Simulation summary

At the r2SCAN level, triclinic SnCo$_2$BaN$_2$ [P1, triclinic] (remark: the magnetic order is undecided) shows a magnetic moment per atom of 0.00 Bohr magnetons per atom. According to r2SCAN, tetragonal Sc$_4$Si [P-42$_1$c, tetragonal] has a magnetic moment per atom of 0.40 Bohr magnetons per atom. According to r2SCAN+U+rVV10, monoclinic Cr$_5$LiSi$_8$O$_{24}$ [C2, monoclinic] (remark: the magnetic order is undecided) has a magnetic moment per atom of 0.39 Bohr magnetons per atom. At the r2SCAN level, tetragonal GeSi$_2$O$_6$ [P4$_2$/mnm, tetragonal] shows a magnetic moment per atom of 0.00 Bohr magnetons per atom. At the HSE06+D3 level, BN [P63mc] shows a magnetic moment per atom of 0.00 Bohr magnetons per atom. According to r2SCAN, trigonal In$_2$SrGe$_6$As$_2$ [P-3m1, trigonal] has a magnetic moment per atom of 0.00 Bohr magnetons per atom. At the r2SCAN level, tetragonal Ga$_4$Co$_9$Fe$_2$W [P4/mmm, tetragonal] shows a magnetic moment per atom of 1.18 Bohr magnetons per atom. At the r2SCAN level, FeS [C2/c] shows a magnetic moment per atom of 0.00 Bohr magnetons per atom. At the r2SCAN+U level, Sr2LaMnGeF5 [P63mc, hexagonal] shows a magnetic moment per atom of 0.00 Bohr magnetons per atom. According to r2SCAN+rVV10, triclinic WTiO$_5$ [P-1, triclinic] has a magnetic moment per atom of 0.00 Bohr magnetons per atom. According to r2SCAN, SrCrCoPdP3 [Pc] has a magnetic moment per atom of 0.00 Bohr magnetons per atom. According to r2SCAN+U, orthorhombic cobalt pyrovanadate [Fdd2, orthorhombic] (remark: the magnetic order is undecided) has a magnetic moment per atom of 0.00 Bohr magnetons per atom.